We ran PBEsol on HSE06 geometries on Ge on Al's site next to Zr on Al's site in wurtzite AlN in P63mc (charge -1, spin 1/2, about Cs symmetry, nucleus: Ge with 3 N at 1.98 to 2.00 Å and 1 Zr at 2.60 Å, part of the defect, 2.6 Å from the atom with the most spin) (remark: the isotropic part lacks core polarization) and found that its ⁷³Ge isotropic HF parameter a is 49.0 MHz and its anisotropic ⁷³Ge hyperfine coupling constant b (A∥ = a + 2b) is -4.01 MHz.

When Sc on S's site in free-standing monolayer 2H-WS2 is calculated with r2SCAN+rVV10 (remark: such values missed their lab check), the trap level E_t − E_v (0/1+) is 0.34 eV, the trap depth E_c − E_t (0/1+) is 1.63 eV, the (+1/0) charge transition level relative to the vacuum level is -5.61 eV, the trap level E_t − E_v (1−/0) is 1.57 eV, the trap depth E_c − E_t (1−/0) is 0.40 eV and the (0/-1) charge transition level relative to the vacuum level is -4.38 eV.

When the band of the twist of NH2 bonded to Hf and Si (mixed with the wag of NH2 bonded to Hf and Si; 2 modes per cell) at the reacting site after the step N-H* + HfCl4 → N-HfCl3* + HCl on β-Si3N4(0001) with 6.0 NH2/nm² and 6.0 NH/nm² (1.5 nm² surface cell) is calculated with rev-vdW-DF2 (remark: not checked against measurements; the product may have lower forms), the absolute IR intensity A per cell (E-field perpendicular to the surface) is 12 km/mol.

We ran HSE06 on r2SCAN geometries on an In atom (bonded to 5 O; 3.44 Å from the defect) at an O vacancy (charge +2; the missing O was bonded to 2 Ga and 1 Zn; nearest metals Ga at 2.0 Å, Ga at 2.3 Å, Ga at 2.6 Å, Zn at 2.7 Å and In at 3.4 Å) in amorphous In-Ga-Zn oxide (In:Ga:Zn = 1:4:1) (remark: such values missed their lab check, which had only other elements; a learned potential made the glass; includes a lasting rearrangement of the glass) and found that its ¹¹⁵In quadrupole coupling C_Q (eQV_zz/h) is 221 MHz.

When SiH2I2* → SiHI2* + H* over Si-terminated NiSi2(111) in the presence of 7.8 CO per nm² (supercell area of 1.15 nm²) is calculated with r2SCAN+rVV10//rev-vdW-DF2 (remark: the same calculation in rev-vdW-DF2 missed its lab check on clean surfaces' barriers; the surface itself rearranges; the layer rearranges into a lower form than its reference; the layer has a lower arrangement that the search missed; counts from the reactant's rearranged layer; the top may be too high, as its layer is in a higher form than the reactant's; the layer is metastable), the E_TS − E_IS, with the adsorbed reactant as initial state is 1.03 eV.

We ran PBEsol on r2SCAN geometries on vacancy-mediated migration of Hf in ruthenium monosilicide in No. 221 (replacing silicon, with a silicon-site vacancy as its partner) (remark: not checked against measurements; activation energies built on it missed their lab check) and found that its E_m (3D) is 3.86 eV and its peak energy of the highest impurity–vacancy exchange step, measured from the most strongly bound impurity–vacancy pair is 3.86 eV.

When an O atom (bonded to 4 Zn; 2.99 Å from the defect) at an O vacancy holding one H (charge -1; as H on metal; the missing O was bonded to 1 In and 2 Zn; nearest metals Zn at 1.9 Å, Zn at 2.0 Å, In at 2.4 Å, In at 2.7 Å and Zn at 2.8 Å) in a-In–Ga–Zn–O with cation ratio In:Ga:Zn = 5:1:6 is calculated with r2SCAN meta-GGA (remark: not checked against measurements; a learned potential made the glass; metals trap two of the electrons, and in HSE06 such forms are almost never as stable as charge +1; without the cell's charged background, about 0.2 eV higher per unit of positive charge; with the core hole its sign may differ), the initial-state chemical shift of the O 1s binding energy from its mean in the defect-free film is -0.10 eV and the O 1s binding energy shift without final-state effects, relative to the same atom in the absence of the defect is -0.17 eV.

We ran a mean-field microkinetic model on optB88-vdW//rev-vdW-DF2 (worse than guessing on published processes) on thermal-mode ALD of Ti5Si3, step 1 Ti(C6H6)2, step 2 SiHCl3, step 3 H2, on the Ti5Si3(0001) growth surface with both Si and Ti in the terminating layer (doses: 10 Pa for 2 s then 100 Pa for 10 s then 100 Pa for 10 s, with 5 s purges) (remark: this model missed its lab check; growth from the precursor alone may be false; the model has no sink for the precursor's carbon, so any that stays limits growth; some by-products' volatility is assumed; etching, with solid TiCl3 favoured; that may be false, as this functional puts deposition too far uphill) and found that its net growth per cycle (GPC) of Si at 200 °C is -0.12 atoms/nm² and its net growth per cycle (GPC) of Ti at 200 °C is -0.20 atoms/nm².

When vacancy-mediated migration of Au in rhodium aluminide in No. 221 (replacing rhodium, with a rhodium-site vacancy as its partner) is calculated with RPBE on r2SCAN geometries (remark: not checked against measurements), the solute–vacancy binding energy (positive = attractive) is 0.35 eV.

When gaseous Ru(NMe2)3 (name: tris(dimethylamido)ruthenium) is calculated with binary-encounter-Bethe (BEB) theory on G0W0 levels//ωB97X-D3(BJ) (remark: not checked against measurements), the total cross section for ionization by electron impact at 50 eV is 33.5 Å², the total cross section for ionization by electron impact at 70 eV is 35.0 Å², the total cross section for ionization by electron impact at 100 eV is 33.8 Å², the total cross section for ionization by electron impact at 200 eV is 26.7 Å², the total cross section for ionization by electron impact at 500 eV is 15.7 Å² and the total cross section for ionization by electron impact at 1000 eV is 9.48 Å².

When the elementary step cyclo[C(CHCHO)CHCHCHCH]* + O* -> cyclo[C(CHCO)CHCHCHCH]* + OH* on the Rh(100) surface is calculated with rev-vdW-DF2 (remark: this method missed its lab check), the E_TS − E_IS, with the reactants adsorbed separately as the initial state is 1.07 eV.

We ran r2SCAN meta-GGA on V_O + 2 H near the a-HfO2/a-InGa3Zn2O8 interface (z = 0.7 Å into amorphous InGa3Zn2O8, with z = 0 at interface 1) (remark: one site in one model; one charge is only metastable; the glass itself may hold the carrier; the passivant doesn't stay bonded at the defect; includes a wider rearrangement of the stack; the same calculation in HSE06 missed its lab check) and found that its +4/+2 CTL referenced to the VBM of amorphous InGa3Zn2O8 is 1.75 eV.

When the NbSi2(10-12) surface reaction SiH3Cl* → SiH3* + Cl* (Si-terminated slab, 13.7 at./nm² of preadsorbed Si) (supercell area of 1.53 nm²) is calculated with harmonic transition-state theory on optB88-vdW//rev-vdW-DF2 (remark: the same calculation in rev-vdW-DF2 missed its lab check on clean surfaces' barriers; the surface itself rearranges; the layer has a lower arrangement that the search missed), the log₁₀(k_−1/s⁻¹), reverse step, per site with θ = 1 for each reacting adsorbate, T = 300 °C is -1.9.

When a Zn_Ga-H_i pair in zinc blende gallium monophosphide (charge -1, spin 1/2, about Cs symmetry, nucleus: P with 1 H at 1.51 Å, 3 Ga at 2.34 to 2.58 Å and 1 Zn at 2.42 Å, 2.58 Å from the atom with the most spin) is calculated with r2SCAN on HSE06 geometries (remark: this charge is never the stable one), the Voronoi spin population of the atom is 0.093 electrons.

When one impact of a neutral 15 eV Ar atom on GaN(0001) partially Cl-terminated, 3 Cl to every 4 top-layer Ga (impact along the surface normal, aimed at 0.1 Å from the centre of the broadest gap between the top-lying atoms, b = 0.89 Å relative to Ga 0.1 Å below the top and b = 0.96 Å relative to N 0.7 Å below the top, slab at 0 K, at the peak of the force on the projectile) is calculated with PBEsol on r2SCAN geometries (remark: not checked against measurements; one trajectory, not a mean), the P.E. w.r.t. the resting slab and a non-interacting projectile is 7.42 eV.

We ran optB88-vdW//rev-vdW-DF2 on SiH3N(CH3)2* → N(CH3)2* + SiH3* on CoSi2(111) with Si termination and a CH2CHCH2 precoverage of 6.3 per nm² (supercell area of 1.12 nm²) (remark: the same calculation in rev-vdW-DF2 missed its lab check on clean surfaces' barriers; the barrier may be too high, as the path starts above the reactants' lowest state; the surface itself rearranges; the layer rearranges into a higher form than its reference, and a lower one may exist; the search may have missed a lower arrangement of the layer; the barrier may be too low, as DFT didn't follow the whole path; a lower path may have been missed) and found that its transition-state energy relative to the gas-phase reactant is 6.39 eV.